211 MAX phase Ta2AlC, Li dopant on a Ta site (LiTa), 1 of 16 replaced
functional: HSE
D(E) averaged from about 0.4 eV below to about 0.4 eV above EF: 0.241 states/eV per atom

(1 1 0)-oriented LiCaCoH6 surface (F-43m), 4.7 Å slab
functional: r²SCAN
computed smallest direct gap: 2.907 eV

K2S2O5 (P21/m), (010) surface, 9.2 Å film
functional: DFT-LDA
computed smallest direct gap: 3.063 eV

MgCd3Se2Te2 (P3m1)
functional: CAM-B3LYP
computed largest eigenvalue gap in the neighborhood of the Fermi level: 3.456 eV
computed electronic gap between occupied and empty levels: 3.456 eV